Mn0.75V0.25O2 (Pnma), configurationally random alloy
functional: r2SCAN+U
mean magnitude of m_s(Mn) inside atomic spheres: 2.69 Bohr magnetons
mean magnitude of m_s(V) inside atomic spheres: 0.80 Bohr magnetons
mean magnitude of m_s(O) inside atomic spheres: 0.05 Bohr magnetons

Co0.25Fe0.75Pt (P4/mmm), configurationally random alloy
functional: r2SCAN meta-GGA
mean magnitude of m_s(Co) inside atomic spheres: 2.16 Bohr magnetons
mean magnitude of m_s(Fe) inside atomic spheres: 3.33 Bohr magnetons
mean magnitude of m_s(Pt) inside atomic spheres: 0.42 Bohr magnetons